formula; space group; case; functional; remark; result
amorphous InGaZnO₄ surface at a coverage of 6.9 OH per nm²; -; C atom (bonded to 2 H, N and C) of intact adsorbed (3-dimethylaminopropyl)dimethylindium, adsorption density 0.86 nm⁻²; HSE06 ΔSCF on r2SCAN+rVV10 geometries; "not checked against measurements; one small patch, and a learned potential made the glass; the surface is metastable, as it has a lower form; partly dissociated, with a bond stretched by over 18%; a bond of the surface opens"; core-level C 1s binding-energy shift (relative to C bonded to 2 H, N and C in gaseous InMe2(dmp)) -1.00 eV
cyclo[C(CHCH2)CHCHCHCH] adsorbed on Al-terminated NiAl(100); -; -; rev-vdW-DF2; -; "nearest surface Al distance from adsorbate C 2.09 Å; largest C-C bond length inside the adsorbate 1.51 Å"
TS1 for Si–O cleavage by H₃PO₄ in the SiO₂ cluster model Si(OH)₃-OSiH₃ in aqueous solution; -; "2 further explicit waters, etchant at 1 mol/L, associative path; at this point: Si-O forms"; B3LYP-D4/C-PCM; a structure keeps a stray imaginary mode; "Si-O bond distance (bond to the leaving group) 1.672 Å; imaginary-mode frequency νi (magnitude) 115 1/cm; bond-forming Si–O distance 2.198 Å; ∠(incoming group···central atom–leaving group) 179 °"
monoclinic HfO2; P21/c; C on O's site next to Sr on Hf's site, charge -2, on the O site with 3 Hf at 2.04 to 2.14 Å, atom: Sr with 6 O at 2.28 to 2.65 Å and 1 C at 2.63 Å, part of the defect; PBEsol ΔSCF on r2SCAN geometries; such values missed their lab check, which had only other elements; ΔEB(Sr 3d) relative to Sr_Hf (q = -2) 0.75 eV
bilayer of GaSe-type Ga2SeTe (Te-Ga-Ga-Se from the bottom) on SnSe2 with its upper layer shifted 5/12 of the cell's long diagonal from AbC CaaC stacking; -; A/B/C positions listed from the lowest plane, anions capitalized, commensurate cell from straining to a common lattice, AbC AbbA is at 1/3; r2SCAN+rVV10; "not checked against measurements; rough, as the gap is nearly or fully closed"; "energy relative to AbC AbbA stacking 10.19 meV per unit cell; distance from the top atomic plane of the lower layer to the bottom atomic plane of the upper layer 3.400 Å; electrostatic potential of the top vacuum region relative to the bottom one -148.9 mV"
Ge(100)-(2×1) with coadsorbed SH and H (one pair per dimer, all SH along one edge of the dimer row); -; band of the bend of SH bonded to Ge (3 modes per cell) at the reacting site before the step S-H* + Hf(NMe2)4 → S-Hf(NMe2)3* + HNMe2, slab model with a cell area of 1.3 nm²; PBEsol; "not checked against measurements; rough, from few k-points"; integrated IR absorption intensity per cell, summed over both in-plane polarisations 430 km/mol
(2×1)-reconstructed Si₀.₅Ge₀.₅(100) surface with each dimer atom terminated by one hydrogen atom; -; etch step (*Ge)(*Si)(*SiH)Ge(OH) + H2O(g) → (*Si)(*SiH)Ge(OH)2 + *GeH (H2O breaking the Ge-Ge back bond), at the Ge initially bonded to O (1.81 Å), Si (2.40 Å), Si (2.47 Å) and Ge (2.45 Å), breaking its 2.45 Å bond, 1.22 nm² cell; r2SCAN+rVV10; one random arrangement of the alloy; "zero-point contribution to the activation barrier measured from the adsorbed reactant -0.12 eV; change in zero-point energy from the separated reactants to the transition state -0.05 eV; vibrational zero-point correction to ΔE_ads of the unreacted molecule 0.07 eV; vibrational zero-point correction to the product energy with respect to the infinitely separated reactants 0.00 eV"
Si; -; nearest-neighbor Pt_Si–In_Si pair, charge 0, spin 1/2, about Cs symmetry, nucleus: Si with 4 Si at 2.34 to 2.36 Å, 6.13 Å from the atom with the most spin, mean of 2 alike; HSE06; the isotropic part lacks core polarization; "isotropic ²⁹Si hyperfine parameter A_iso -21.2 MHz; anisotropic ²⁹Si hyperfine constant b (A∥ = a + 2b) -4.95 MHz"
gaseous RhMeCl2; -; name: dichloro(methyl)rhodium; G0W0@ωB97X-D3(BJ)//ωB97X-D3(BJ); "not checked against measurements; a ground state's spin is unsure"; "electron binding energy of occupied level 1, numbered downward from the highest with degenerate levels taken together 9.8 eV; electron binding energy of occupied level 2, numbered downward from the highest with degenerate levels taken together 10.4 eV; electron binding energy of occupied level 3, numbered downward from the highest with degenerate levels taken together 10.5 eV; electron binding energy of occupied level 4, numbered downward from the highest with degenerate levels taken together 10.8 eV; electron binding energy of occupied level 5, numbered downward from the highest with degenerate levels taken together 11.3 eV; electron binding energy of occupied level 6, numbered downward from the highest with degenerate levels taken together 11.5 eV"
C on Ga's site with added H near the interface of Al2O3 on cation-terminated In0.5Ga0.5As(001); -; distance into In₀.₅Ga₀.₅As from interface 1: 2.9 Å (upper cation-terminated (001) face of In₀.₅Ga₀.₅As, Al₂O₃ overlayer); TASK; "one site in one model; shallow levels aren't counted; includes a wider rearrangement of the stack; the defect moves or rebonds away from this site"; charge state stable throughout the band gap of In₀.₅Ga₀.₅As 0.00 e
P on Mo at the coincident-site interface of tetragonal MoSi₂ (110) and β Si₃N₄ (0001); -; most compressed Mo site, solute density 1/0.53 nm⁻², coincidence cell 3:1, twist 29.9°, ε(Si₃N₄) = 3.1%, 2.8%; r2SCAN; "not checked against measurements; an idealized interface, with no sites tried inside the Si3N4"; ΔE_seg from a substitutional site in bulk MoSi₂ (negative = attractive) -4.24 eV
rutile TiO₂; -; Re_Ti, μ_tot(q = +1) = 2 μB, μ_tot(q = 0) = 3 μB, q = +1 in a metastable atomic configuration; HSE06; depends on the cell's size; "donor level (0/+) above Ev 2.33 eV; donor level (0/+) below Ec 1.09 eV"
Ga-Zn-O in the amorphous phase (Ga:Zn at. ratio 5:1); -; "O atom (neighbours Ga at 1.89 Å (which has 4 O), Ga at 1.93 Å (4 O), Ga at 2.07 Å (4 O); 3.15 Å from the defect) at an O vacancy (charge +2; the missing O was bonded to 2 Ga and 2 Zn; nearest metals Ga at 2.2 Å, Ga at 2.4 Å, Zn at 2.5 Å, Zn at 2.8 Å and Ga at 3.4 Å)"; r2SCAN ΔSCF; "not checked against measurements; a learned potential made the glass; without the cell's charged background, about 0.2 eV higher per unit of positive charge"; O 1s binding energy relative to the average for oxygen in the defect-free film 0.86 eV
amorphous In-Ga-Zn oxide (In:Ga:Zn = 2:1:1); -; "In atom (with a share of the trapped electrons; neighbours O at 2.11, 2.13, 2.26, 2.42 and 2.47 Å; nearest metal In at 2.79 Å; 2.28 Å from the defect) at an O vacancy holding one H (charge -1; as H on metal; the missing O was bonded to 3 In and 1 Zn; nearest metals In at 1.8 Å, In at 2.1 Å, Zn at 2.2 Å, In at 2.3 Å and Ga at 3.2 Å)"; r2SCAN; "such values missed their lab check, which had only other elements; a learned potential made the glass; it may ionize in a larger cell; metals trap two of the electrons, and in HSE06 such forms are almost never as stable as charge +1"; "¹¹⁵In quadrupolar coupling constant C_Q -333 MHz; EFG asymmetry parameter η 0.83"
single Ni adatom at a close-packed step of fcc Co(100); -; -; transition-state theory on RPBE; the same calculation in r2SCAN+rVV10 missed its lab check on barriers; "hop frequency per pathway on the terrace at 25 °C 970 s⁻¹; hop frequency per pathway on the terrace at 100 °C 79000 s⁻¹; hop frequency per pathway on the terrace at 250 °C 1.2e+07 s⁻¹; hop frequency per pathway on the terrace at 400 °C 1.9e+08 s⁻¹"
fluorinated wurtzite ZnO(101̄0) with 11.9 F/nm²; -; ligand transfer F* + Zn(acac)2 → acac* + ZnF(acac), which hands acac to a top Zn atom (originally bonded to 4 F and 1 O), in-plane supercell area: 1.34 nm2; r2SCAN+rVV10; "not checked against measurements; the surface is metastable, as it has a lower form"; "E_ads before reaction (negative = bound) -1.53 eV; net reaction energy including product desorption, relative to the separated reactants 0.05 eV; ΔE_rxn (separated reactants → adsorbed products, before desorption) -2.16 eV; energy change on desorption of the gaseous product 2.21 eV; energy of reaction from isolated reactants to desorbed products, with the surface in its most stable structure found -0.25 eV"
2H-MoS2 (P63/mmc) with F on 2.08% of the S sites (7.7×10²⁰ cm⁻³); -; bulk layered crystal, periodic array of neutral dopants, at the undoped r2SCAN+rVV10 lattice, site symmetry m, no spin-orbit coupling; r2SCAN on r2SCAN+rVV10 geometries; "not checked against measurements; another form is close in energy, and other methods may prefer it"; "computed mean energy of the majority-spin in-gap impurity band above the valence band maximum 0.27 eV; computed low-energy edge of the spin-majority impurity band (IB) in the forbidden gap, measured from the VB top 0.22 eV; computed in-gap impurity band (IB) upper edge for majority spin (VBM = 0) 0.29 eV; proportion of majority-spin in-gap impurity band states occupied by electrons 100 %; dopant (F) contribution to the spin-majority defect band in the gap 6 %; combined contribution of the sites adjacent to the F dopant to the spin-majority defect band in the gap 63 %"
the aqueous cleavage of the Hf-O bond of Hf(OH)3-OHf(OH)3 (a cluster model of HfO2) by H3PO4; -; 3 further explicit waters, etchant at 1 mol/L, a path on which the metal first binds the new group; ωB97M-V/SMD//B3LYP-D4; "this method missed its lab check; the metal has fewer neighbors than in many solids, so may react far more easily than its film; the metal may hold too few waters; ωB97M-V's barriers on metals are below measured ones; forms with a further bridge, which can be much lower, were left out"; "ΔG‡ component at 25 °C from the electronic energy in vacuum 189.4 kJ/mol; implicit-solvent correction to the activation free energy at 25 °C -123.2 kJ/mol; ZPE correction to the activation free energy at 25 °C -10.2 kJ/mol; thermal enthalpy component of the free energy barrier at 25 °C 0.8 kJ/mol; −TΔ‡S (25 °C) -2.3 kJ/mol"
VN; P6̄m2, No. 187; vacancy-mediated migration of iridium, replacing nitrogen, with a nitrogen-site vacancy as its partner; PBEsol on r2SCAN geometries; "not checked against measurements; may not be converged with the cell's size; the host rearranges differently round the pair and the lone vacancy"; vacancy–solute binding energy, positive for attraction 1.60 eV
Ar at the coincidence interface of Mo(001) with TiN(001); -; one solute atom per 0.79 nm², matched at 8:9 surface cells, rotated by 45°, TiN strained by -0.7% and -0.7%; r2SCAN; "not checked against measurements; an idealized interface, with no sites tried inside the TiN; a lower, rearranged form isn't counted"; free-surface segregation energy of a substitutional solute in bulk molybdenum, segregated to the TiN fracture surface (negative if bound) -8.58 eV
gaseous GeF2Cl; -; name: chlorodifluorogermyl radical; G0W0@ωB97X-D3(BJ)//ωB97X-D3(BJ); not checked against measurements; "electron binding energy of occupied level 7, numbered downward from the highest with degenerate levels taken together 15.6 eV; electron binding energy of occupied level 8, numbered downward from the highest with degenerate levels taken together 15.9 eV; electron binding energy of occupied level 9, numbered downward from the highest with degenerate levels taken together 16.2 eV; electron binding energy of occupied level 10, numbered downward from the highest with degenerate levels taken together 16.3 eV; electron binding energy of occupied level 11, numbered downward from the highest with degenerate levels taken together 16.6 eV; electron binding energy of occupied level 12, numbered downward from the highest with degenerate levels taken together 17.1 eV"
one F atom on free-standing monolayer h-BN, 21.8° tilt grain boundary (pentagons and heptagons, B–B bonds); -; TS for traversing the defect, its two faces distinct once relaxed, one named upper by convention; r2SCAN+rVV10; bonds of the sheet break open; "height above the sheet's mid-plane -0.02 Å; Bader charge on F -0.92 e; m_F within the PAW augmentation sphere 0.02 μB; minimum F(guest)–B(sheet) distance 1.34 Å; largest shift in position of a sheet atom 0.96 Å; ΔE_def of the membrane 4.61 eV"
clean (111) surface of aluminum; -; Cl atom (bonded to Mo) of intact adsorbed MoCl5, adsorption density 0.91 nm⁻²; r2SCAN ΔSCF on r2SCAN+rVV10 geometries; "its lab check passed, but had no case like this; may be in another magnetic state; a charge-transfer final state, so the main line may lie higher"; binding energy of the Cl 2p3/2 photoemission line (zero at the Fermi level, calibrated using one measured line) 196.07 eV
hydroxylated α-Al₂O₃(0001) (15.3 bridging OH/nm²); -; "band of the O-H stretch of weakly hydrogen-bonded OH bonded to two Al (the lower in wavenumber of 2 such; 2 modes per cell) at the reacting site after the step Ru(chd)(CO)3 → Ru(chd)(CO)2* + CO (chd = 1,3-cyclohexadiene), slab model with a cell area of 1.4 nm²"; PBEsol; "not checked against measurements; the product may have lower forms"; IR band intensity per simulation cell (electric field along the surface normal) 170 km/mol
RuAl(110) with a terrace Cl coverage of 1.0 nm⁻²; -; etch step *Ru + *Cl → RuCl(g) (the Ru is an adatom, and takes Cl from the terrace), in-plane supercell area: 1.00 nm2; rev-vdW-DF2//r2SCAN+rVV10; "not checked against measurements; its electronic state is in doubt; r2SCAN+rVV10's magnetism here may be an artefact; the open-shell product is less sure"; overall energy barrier, desorption included (largest energy rise from any state to any later state) 5.74 eV
β-Si₃N₄(0001) terminated with 6.0 NH₂ and 6.0 NH groups per nm²; -; reaction N-H* + AlHMe2 → N-AlMe2* + H2 (first ligand exchange), computational cell spanning 1.50 nm^2; RPBE//r2SCAN+rVV10; not checked against measurements; "adsorption energy E_ads of the reactant (negative = exothermic) -0.79 eV; energy of the separated products relative to the separated reactants -0.58 eV; ΔE_rxn (separated reactants → separated products, best site found) -0.37 eV; energy of the adsorbed products relative to the separated reactants, prior to desorption -0.52 eV; energy required to desorb the gaseous product -0.06 eV"
Ga-Zn-O in the amorphous phase (Ga:Zn at. ratio 1:1); -; "Ga atom (neighbours O at 1.81, 1.87 and 1.87 Å; H at 1.59 Å; nearest metal Zn at 2.93 Å; 1.59 Å from the defect) at an O vacancy holding one H (charge -1; as H on metal; the missing O was bonded to 2 Ga and 1 Zn; nearest metals Ga at 1.8 Å, Ga at 1.8 Å, Zn at 2.4 Å, Zn at 3.0 Å and Zn at 3.3 Å)"; LAK ΔSCF on r2SCAN geometries; "not checked against measurements; a learned potential made the glass; metals trap two of the electrons; without the cell's charged background, about 0.2 eV higher per unit of positive charge"; Ga 2p binding energy relative to the average for gallium in the defect-free film -0.59 eV
TaC; Fm3̄m, No. 225; Bi_Ta, chemical-potential range limited by precipitation of the pure elements or by vacancies forming spontaneously, without other compounds as competing phases; PBEsol on r2SCAN geometries; not checked against measurements; "heat of solution of bulk bismuth at the Ta-rich limit 6.86 eV; heat of solution of bulk bismuth at the C-rich limit 6.43 eV"
the gas-phase oxidative addition Ir(MeCp) + H2S → IrH(MeCp)(SH); -; -; transition-state theory with Eckart tunneling on r2SCAN-D4//ωB97X-D3(BJ); "the same calculation in ωB97M-V missed its lab check on rates; in ωB97M-V at 300 °C it's limited by collisions, so only an upper bound; needs a change of spin, so may be far slower; overstated, as the saddle lies below the reactants; may be far slower at low pressure; strong spin-orbit coupling is left out"; "log10 of the high-pressure rate constant k∞ (cm³ molecule⁻¹ s⁻¹) on the triplet potential energy surface at T = 100 °C -9.4; log10 of the high-pressure rate constant k∞ (cm³ molecule⁻¹ s⁻¹) on the triplet potential energy surface at T = 200 °C -9.3; log10 of the high-pressure rate constant k∞ (cm³ molecule⁻¹ s⁻¹) on the triplet potential energy surface at T = 300 °C -9.3; log10 of the high-pressure rate constant k∞ (cm³ molecule⁻¹ s⁻¹) on the triplet potential energy surface at T = 400 °C -9.3"
N,N'-dimethylacetamidinate (Me-amd) overlayer on the Al-terminated Ni₂Al₃(101̄1) surface; -; 1.21 nm² cell, Me-amd: N,N'-dimethylacetamidinate; RPBE//rev-vdW-DF2; not checked against measurements; "adlayer energy of formation normalized per adsorbate, 0.8 adsorbates per nm², reference gases CH₄, NH₃ and H₂ 3.59 eV; adlayer energy of formation normalized per adsorbate, 1.7 adsorbates per nm², reference gases CH₄, NH₃ and H₂ 3.66 eV; adlayer energy of formation normalized per adsorbate, 2.5 adsorbates per nm², reference gases CH₄, NH₃ and H₂ 3.94 eV; adlayer energy of formation normalized per adsorbate, 3.3 adsorbates per nm², reference gases CH₄, NH₃ and H₂ 4.42 eV; adlayer energy of formation normalized per adsorbate, 4.1 adsorbates per nm², reference gases CH₄, NH₃ and H₂ 5.37 eV"
the reaction (MeCp)* + O* → cyclo[C(CH2)CHCHCHCH]* + OH* on Rh(100); -; -; rev-vdW-DF2; not checked against measurements; reaction energy with each species adsorbed separately -0.36 eV
gas-phase ion-pair formation e⁻ + ZrCl3(hfac) → ZrCl3⁺ + hfac⁻ + e⁻; -; hfac: hexafluoroacetylacetonato; r2SCAN-D4//ωB97X-D3(BJ); not checked against measurements; 0 K thermochemical limit for the reaction 8.81 eV